Simulation summary

With r2SCAN+rVV10, we obtain for tetrakis(ethylmethylamido)hafnium adsorbed on (101) surface of α-cristobalite SiO2 at a coverage of 4.9 NH2 nm⁻² (supercell area of 1.63 nm²) (remark: not checked against measurements; the slab has a lower form; the surface is metastable, as it has a lower form) an energy of molecular adsorption, with negative values meaning bound of -0.93 eV.

With optB88-vdW//r2SCAN+rVV10, we obtain for tris(tert-butoxy)(hydroxy)silane adsorbed on a full inhibitor layer of aniline (bound by aniline → C6H6N* + ½ H2; 2.6 per nm²), less one molecule per cell, on clean Mo(110) surface (supercell area of 1.54 nm²) (remark: not checked against measurements) an energy of molecular adsorption, with negative values meaning bound of -1.58 eV.

Calculations on H2 adsorbed on hydroxylated monoclinic ZrO2(-111), with 4.5 bridging OH per nm², carrying the product of Ru(C6H6)(chd) → Ru(C6H6)* + chd (1.33 nm² cell) with optB88-vdW//r2SCAN+rVV10 (remark: not checked against measurements) yield an energy of molecular adsorption, with negative values meaning bound of -0.17 eV.

Calculations on tetrakis(ethylmethylamido)hafnium adsorbed on amorphous Si3N4 with 4.3 F and 4.3 NH per nm² (1.16 nm² cell) with r2SCAN+rVV10 (remark: not checked against measurements; crowded by its periodic images; one patch of a glass that a learned potential made; the slab has a lower form) yield an energy of molecular adsorption, with negative values meaning bound of -1.31 eV.

Calculations on tris(acetylacetonato)ruthenium adsorbed on clean Ru(0001) surface (supercell area of 1.57 nm²) with r2SCAN+rVV10 (remark: crowded by its periodic images; the adsorbed molecule has a nearly broken bond) yield an energy of molecular adsorption, with negative values meaning bound of -4.89 eV.

With HSE06-D3(BJ)//r2SCAN+rVV10, we obtain for Hf(NO3)4 adsorbed on a full inhibitor layer of aniline (bound by aniline + OH* → C6H6N* + H2O; 4.2 per nm²), less one molecule per cell, on amorphous HfO2 with 6.7 OH per nm² (1.19 nm² cell) (remark: not checked against measurements; one patch of a glass that a learned potential made) an energy of molecular adsorption, with negative values meaning bound of -0.78 eV.

With rev-vdW-DF2//r2SCAN+rVV10, we obtain for MoCl5 adsorbed on a full inhibitor layer of FC6H4NH2 (bound by FC6H4NH2 → C6H5NF* + ½ H2; 2.7 per nm²) on clean W(110) surface (supercell area of 1.48 nm²) (remark: not checked against measurements; it binds more strongly between the inhibitors; the adsorbed precursor is ionized, so this holds only at about one per cell) an energy of molecular adsorption, with negative values meaning bound of -1.41 eV.

With optB88-vdW//r2SCAN+rVV10, we obtain for (1,3-cyclohexadiene)(p-cymene)ruthenium adsorbed on a full inhibitor layer of acetylacetone (enol) (bound by Hacac → C5H7O2* + ½ H2; 3.4 per nm²), less one molecule per cell, on clean (100)-oriented TiN surface (supercell area of 1.78 nm²) (remark: not checked against measurements; its electronic state is in doubt) an energy of molecular adsorption, with negative values meaning bound of -0.84 eV.

Calculations on tricarbonyl(2,3-dimethylbutadiene)ruthenium adsorbed on clean WC(0001) (W-terminated) (supercell area of 0.88 nm²) with rev-vdW-DF2//r2SCAN+rVV10 (remark: not checked against measurements) yield an energy of molecular adsorption, with negative values meaning bound of -5.17 eV.

With ωB97M-V//r2SCAN+rVV10, we obtain for tetrakis(dimethylamido)hafnium adsorbed on a full inhibitor layer of aniline (bound by aniline → C6H6N* + H*; 2.7 per nm²), less one molecule per cell, on bare amorphous Al2O3 (1.11 nm² cell) (remark: not checked against measurements; one patch of a glass that a learned potential made) an energy of molecular adsorption, with negative values meaning bound of -1.44 eV.

With RPBE//r2SCAN+rVV10, we obtain for H2O adsorbed on a full inhibitor layer of 3-hexyne (bound by hexyne → C6H9* + ½ H2; 3.0 per nm²) on clean Pt(111) surface (supercell area of 1.67 nm²) (remark: r2SCAN+rVV10 missed its lab check on layers' densities and losses) an energy of molecular adsorption, with negative values meaning bound of 0.11 eV.

With r2SCAN+rVV10, we obtain for tricarbonyl(trimethylenemethane)ruthenium adsorbed on a full inhibitor layer of pyridine (bound by pyridine → pyridine*; 1.9 per nm²) on disordered RuO2 layer on Ru(0001), with 3.8 OH per nm² (a model of ruthenium's native oxide) (supercell area of 1.57 nm²) (remark: not checked against measurements; one patch of a glass that a learned potential made; the reference layer relaxed to a lower form) an energy of molecular adsorption, with negative values meaning bound of -1.08 eV.

With r2SCAN+rVV10, we obtain for tricarbonyl(trimethylenemethane)ruthenium adsorbed on hydroxylated rutile-type SnO2(110) with 4.7 μ1-OH and 4.7 μ2-OH per nm² (supercell area of 1.29 nm²) (remark: not checked against measurements; sensitive to the slab's thickness) an energy of molecular adsorption, with negative values meaning bound of -0.56 eV.

Calculations on H2 adsorbed on amorphous MoO3 with 4.1 OH per nm² (a model of molybdenum's native oxide), carrying the product of O-H* + Mo(NMe2)4 → O-Mo(NMe2)3* + HNMe2 (supercell area of 1.46 nm²) with r2SCAN+rVV10 (remark: not checked against measurements; includes a rearrangement of the surface; its electronic state is in doubt; one patch of a glass that a learned potential made; the precursor's own reaction is doubtful) yield an energy of molecular adsorption, with negative values meaning bound of -0.07 eV.

With optB88-vdW//r2SCAN+rVV10, we obtain for H2 adsorbed on a full inhibitor layer of ethanol (bound by EtOH → C2H5O* + H*; 5.1 per nm²) on bare C54-TiSi2(001) slab (supercell area of 1.57 nm²) (remark: r2SCAN+rVV10 missed its lab check on layers' densities and losses; the reference surface relaxed to a lower form; the slab has a lower form) an energy of molecular adsorption, with negative values meaning bound of -0.06 eV.

Calculations on tetrakis(dimethylamido)hafnium adsorbed on a full inhibitor layer of 3-hexyne (bound by hexyne + H* → C6H11*; 2.8 per nm²), less one molecule per cell, on wurtzite CoO(0001) with 5.7 bridging OH per nm² (a model of cobalt's native oxide) (1.40 nm² cell) with rev-vdW-DF2//r2SCAN+rVV10 (remark: not checked against measurements; it binds more strongly between the inhibitors; this method nearly closes the oxide's gap) yield an energy of molecular adsorption, with negative values meaning bound of -0.79 eV.

With r2SCAN+rVV10, we obtain for MoCl5 adsorbed on a full inhibitor layer of butanethiol (bound by BuSH + NH2* → C4H9S* + NH3; 3.4 per nm²), less one molecule per cell, on NH2/H-terminated Si(100)-(2×1) (one of each per dimer, all NH2 on the same side of the dimer row) (supercell area of 1.18 nm²) (remark: not checked against measurements) an energy of molecular adsorption, with negative values meaning bound of -1.16 eV.

With optB88-vdW//r2SCAN+rVV10, we obtain for MoO2Cl2 adsorbed on clean Rh(111) surface (supercell area of 0.99 nm²) (remark: not checked against measurements; its electronic state is in doubt; r2SCAN+rVV10's magnetism here may be an artefact) an energy of molecular adsorption, with negative values meaning bound of -1.79 eV.

Calculations on MoO2Cl2 adsorbed on a full inhibitor layer of aniline (bound by aniline + OH* → C6H6N* + H2O; 4.9 per nm²), less one molecule per cell, on wurtzite ZnO(0001) surface hydroxylated with 5.6 OH/nm² at bridging sites (supercell area of 1.44 nm²) with optB88-vdW//r2SCAN+rVV10 (remark: not checked against measurements; includes a rearrangement of the surface; the polar slab has an unscreened field) yield an energy of molecular adsorption, with negative values meaning bound of -0.58 eV.

Calculations on butanethiol adsorbed on bare TaN(100), cubic phase, distorted (supercell area of 1.54 nm²) with optB88-vdW//r2SCAN+rVV10 (remark: not checked against measurements; a structure isn't fully relaxed; its electronic state is in doubt; the ideal slab's distortion is peculiar to this cell) yield an energy of molecular adsorption, with negative values meaning bound of -1.32 eV.

With optB88-vdW//r2SCAN+rVV10, we obtain for (1-ethyl-1,4-cyclohexadiene)(ethylbenzene)ruthenium adsorbed on a full inhibitor layer of 3-hexyne (bound by hexyne → C6H9* + ½ H2; 2.7 per nm²) on clean Cu(111) surface (supercell area of 1.48 nm²) (remark: not checked against measurements) an energy of molecular adsorption, with negative values meaning bound of -0.88 eV.